First-principles data

Calculations on silicon in I-42d, No. 122 with HSE06 yield a computed direct band gap of 1.62 eV. As measured, Si (Fd-3m) has a smallest direct gap of 3.48 eV.